1. NbB4 [P6_3/mmc, no. 194]: HSE06 (remark: doubtful: it includes the strain energy of another functional's geometry) formation energy -0.2 eV/atom
2. MgAs2 [P21/m]: PBEsol formation energy -0.2 eV/atom
3. Ca2Rh3Pt2B4 [Fmmm, no. 69]: r2SCAN formation energy -0.6 eV/atom
4. Cs2PtF4Cl2 [I4/mmm]: r2SCAN-L formation energy -2.0 eV/atom
5. ordered Hg0.25Cd0.75Se0.25Te0.75 [P3m1, no. 156]: r2SCAN formation energy -0.5 eV/atom
6. Zr3In [Pmmm, no. 47]: PBEsol formation energy -0.2 eV/atom
7. AuPd2In [P4/mmm, no. 123]: HSE06 (remark: doubtful: it includes the strain energy of another functional's geometry) formation energy -0.6 eV/atom
8. MgSc2HfN4 [P2/m]: r2SCAN-L (remark: doubtful: it includes the strain energy of another functional's geometry) formation energy -1.9 eV/atom
9. Mg2SiTeSe3 [Cm, no. 8]: PBEsol formation energy -0.7 eV/atom
10. ordered Mg0.5Zn0.5Pd [Cmmm, no. 65]: WC (remark: doubtful: it includes the strain energy of another functional's geometry) formation energy -0.6 eV/atom
11. TaNb2Cr2Mo [Cmmm, no. 65]: r2SCAN formation energy 0.2 eV/atom
12. Sr3Sc2Ag2O5Se2 [I4/mmm, no. 139]: r2SCAN+D3(BJ) formation energy -2.7 eV/atom
13. MgZn2Se2Te [Imm2, no. 44]: PBEsol formation energy -0.7 eV/atom
14. Zr2TaAuN [P4/mmm, no. 123]: MACE-MPA-0 (machine-learned potential) formation energy -0.9 eV/atom
15. Ti3InB [Pm-3m, no. 221]: LDA formation energy -0.5 eV/atom
16. Ga4C3 [R-3m, no. 166]: r2SCAN+D3(BJ)-ATM formation energy 0.4 eV/atom
17. LiPdH [P4/mmm, no. 123]: LDA formation energy -0.5 eV/atom
18. MgPtSi [P4/nmm]: PBEsol formation energy -0.6 eV/atom
19. CaCd3Ru2Zn6 [R3m]: PET-OMAD-S (machine-learned potential) formation energy -0.1 eV/atom
20. HfTi5N6 [P-6m2, no. 187]: LDA (remark: doubtful: it includes the strain energy of another functional's geometry) formation energy -2.3 eV/atom
21. Pt2CdGa [P4/mmm, no. 123]: LAK (remark: doubtful: it includes the strain energy of another functional's geometry) formation energy -0.5 eV/atom
22. Ni3O8 [R-3]: PBEsol (remark: not the ground state; doubtful: two programs disagree under PBEsol) formation energy -0.4 eV/atom
23. ZrAl2Si [I4/mmm]: TM formation energy -0.5 eV/atom
24. KLiZnTe2 [I-4m2, no. 119]: SOGGA formation energy -0.8 eV/atom